{"compound": "amorphous SiO2 film surface with an areal OH density of 4.1/nm²", "system": "reaction O-[C3H9Si]* + AlEt3 → O-AlEt2* + [C3H9Si]Et (AlEt3 = triethylaluminium) at a full inhibitor layer of (dimethylamino)trimethylsilane (bound by SiMe3(NMe2) + H* → SiC3H9* + C2H7N; 2.8 per nm²), 1.45 nm² supercell", "method": "r2SCAN+rVV10", "remark": "one patch of a glass that a learned potential made; the slab has a lower form", "transition-state Si–C distance (reacting atoms) [angstrom]": 2.65, "transition-state Al–O distance (reacting atoms) [angstrom]": 1.91, "transition-state Si–O distance (reacting atoms) [angstrom]": 1.94, "transition-state Al–C distance (reacting atoms) [angstrom]": 2.06}